Computed values

We ran r2SCAN meta-GGA on Co₂IrNi₂ (C2/m) (remark: metallic, and in good metals electrons carry most of the heat) and found that its Pugh ratio (K/G) is 2.45, its longitudinal elastic wave velocity (vl) is 5.48 km s⁻¹, its S-wave velocity VS is 2.82 km s⁻¹, its average sound velocity is 3.15 km s⁻¹, its Debye temperature is 416 K and its minimum lattice thermal conductivity is 1.2 W/m-K.
We ran r2SCAN meta-GGA on CrRuV₂ (Fm3̄m) and found that its real part of the dielectric function at 633 nm is 14 and its imaginary dielectric function ε2(633 nm) is 39.
We ran r2SCAN meta-GGA on Mn₂Na₃PuS₆ (C2/m) and found that its net spin moment is 1.08 μB per atom.
We ran r2SCAN meta-GGA on MnPtRhTi (F4̄3m) and found that its average net Bader charge per Ti atom is 1.58 e, its average net Bader charge per Mn atom is 0.85 e, its average net Bader charge per Rh atom is -0.91 e and its average net Bader charge per Pt atom is -1.52 e.